r2SCAN+SOC predicts that p-type conduction in Ca2S2O7 in P-1 (remark: The holes are so heavy that they may hop rather than move in bands, which the calculation assumes) has a S (900 K, doping 1e+18 cm⁻³) of 788 μV K⁻¹, a S (900 K, doping 1e+19 cm⁻³) of 590 μV K⁻¹, a S (900 K, doping 1e+20 cm⁻³) of 391 μV K⁻¹ and a S (900 K, doping 1e+21 cm⁻³) of 193 μV K⁻¹.
HSE06+SOC predicts that holes in Ag3PTe4 in Pmn21 has a S (900 K, doping 1e+18 cm⁻³) of 137 μV K⁻¹, a S (900 K, doping 1e+19 cm⁻³) of 327 μV K⁻¹, a S (900 K, doping 1e+20 cm⁻³) of 189 μV K⁻¹ and a S (900 K, doping 1e+21 cm⁻³) of 97 μV K⁻¹.
r2SCAN+U gives NiZnO2 in R-3m an average phonon frequency of the Zn atoms of 179 1/cm, an average phonon frequency of the Ni atoms of 226 1/cm and an average phonon frequency of the O atoms of 389 1/cm.
r²SCAN gives Pd2KO3 in R-3m a calculated band gap of 0.64 eV.
r2SCAN+SOC gives p-type conduction in MgSrBaSi2O7 in P21 (remark: The holes are so heavy that they may hop rather than move in bands, which the calculation assumes) a S (300 K, doping 1e+18 cm⁻³) of 765 μV K⁻¹, a S (300 K, doping 1e+19 cm⁻³) of 566 μV K⁻¹, a S (300 K, doping 1e+20 cm⁻³) of 368 μV K⁻¹ and a S (300 K, doping 1e+21 cm⁻³) of 173 μV K⁻¹.
r²SCAN gives BaRu6O12 in P4/n (at 600 K) (remark: metallic, and in good metals electrons carry most of the heat; the lattice part leaves out scattering by electrons, so may be too high) a κL along a in a single 100 nm grain of 1.6 W/(m K), a b-axis κph within one 100 nm crystallite of 1.6 W/(m K) and a grain-interior phonon thermal conductivity parallel to c at 100 nm grain size of 4.5 W/(m K).
r2SCAN+rVV10 gives RhGaSe3 in Pnma a Ga root mean square displacement (1D RMSD) at 298 K of 0.106 Å, a Rh root mean square displacement (1D RMSD) at 298 K of 0.079 Å and a Se root mean square displacement (1D RMSD) at 298 K of 0.095 Å.
r²SCAN predicts that YAlTiO5 in Pbam has a highest polar longitudinal optical phonon frequency of 866 1/cm.
r²SCAN gives MgRb2H4 in Pnma a max. phonon frequency of 1385 1/cm, a highest LO phonon frequency at Γ of 1380 1/cm, a phonon band centre of 474 1/cm, a θD (from mean phonon frequency) of 910 K, a max. phononic bandgap width of 438 1/cm and a zero-point energy of 88.2 meV/atom.
r²SCAN predicts that Ru6Gd4O19 in I23 has a Gd root mean square displacement (1D RMSD) at 298 K of 0.088 Å, a Ru root mean square displacement (1D RMSD) at 298 K of 0.056 Å and an O root mean square displacement (1D RMSD) at 298 K of 0.080 Å.
r2SCAN+SOC predicts that electrons in elpasolite Cs2NaYF6 in Fm-3m has a S (300 K, doping 1e+18 cm⁻³) of -394 μV K⁻¹, a S (300 K, doping 1e+19 cm⁻³) of -204 μV K⁻¹ and a S (300 K, doping 1e+20 cm⁻³) of -64 μV K⁻¹.
r2SCAN+SOC gives RuNbP in Pnma (remark: The undoped crystal's own electrons and holes change the coefficient by 10 μV/K or more up to 10²¹ per cm³ at 300 K, up to 10²¹ at 600 K and up to 10²¹ at 900 K, and the second set's often at heavier doping and lower temperature too. Those values, of which some even have their sign reversed, hang on the overlap, and on giving electrons and holes the same relaxation time. r2SCAN can close a real gap. HSE06 gives these bands no gap) a ratio of electrical conductivity to relaxation time at 300 K without doping of 75 ×10¹⁸ per Ω m s, a ratio of electrical conductivity to relaxation time at 600 K without doping of 78 ×10¹⁸ per Ω m s and a ratio of electrical conductivity to relaxation time at 900 K without doping of 81 ×10¹⁸ per Ω m s.
r²SCAN gives H-type lanthanum pyrosilicate in P-1 a dω/dP of the highest-frequency phonon of 5.4 cm-1/GPa, a mode Grüneisen parameter γ of the highest optical phonon of 0.43 and a B0 of 81 GPa.
HSE06+SOC gives negative charge carriers (e⁻) in ordered Mg2.5Zn0.5N2 in Pmmn a S (900 K, doping 1e+18 cm⁻³) of -432 μV K⁻¹, a S (900 K, doping 1e+19 cm⁻³) of -239 μV K⁻¹ and a S (900 K, doping 1e+20 cm⁻³) of -88 μV K⁻¹.
r2SCAN+rVV10 predicts that ordered Cd0.75Zn0.25Te in I-42m has a root-mean-square displacement of cadmium along the c axis at 298 K of 0.149 Å, a √⟨u_⊥c²⟩ of Cd at 298 K of 0.149 Å, a root-mean-square displacement of zinc along the c axis at 298 K of 0.137 Å, a √⟨u_⊥c²⟩ of Zn at 298 K of 0.140 Å, a root-mean-square displacement of tellurium along the c axis at 298 K of 0.124 Å and a √⟨u_⊥c²⟩ of Te at 298 K of 0.125 Å.
r2SCAN+rVV10 predicts that ZnBeTe2 in P-4m2 has a formation energy relative to the convex hull of 18 meV/atom, an energy of cohesion of 3.12 eV atom⁻¹, a D_calc of 5.43 g cm⁻³ and a DFT+SOC formation energy of -0.469 eV atom⁻¹.